Simulation summary

| Compound | Symmetry | Theory | Average electron effective mass [m₀] |
|---|---|---|---|
| GaSbO3 | R3m | GGA-PBEsol | 0.35 |
| ordered Mg0.75Hg0.25O | Pmmm | BLYP+D3 | 0.23 |